1. wurtzite AlN, Ca-for-Al substitution complexed with a Ca-for-Al substitution (Ca_{Al}–Ca_{Al}), charge -1, spin 1/2, about Cs symmetry, nucleus: Al with 4 N at 1.84 to 1.91 Å, 2.99 Å from the atom with the most spin: HSE06 (remark: the isotropic part lacks core polarization) isotropic component of the aluminum-27 hyperfine interaction 0.50 MHz, ²⁷Al dipolar hyperfine coupling b (A∥ = a_iso + 2b) 0.47 MHz
2. pristine (10-10)-oriented slab of wurtzite-phase ZnO, surface Zn atom (bonded to 3 O, and to C of the adsorbate; level with the adsorbate-free surface's top heavy atom) beside the adsorbed product of the step AlMe3 → AlMe2* + Me*, coverage = 0.75/nm2: r2SCAN+rVV10 (remark: the product may have lower forms) shortest Zn–O bond 1.93 Å, Zn-O bond length (max) 2.02 Å, substrate–adsorbate bond distance d(Zn–C) 2.26 Å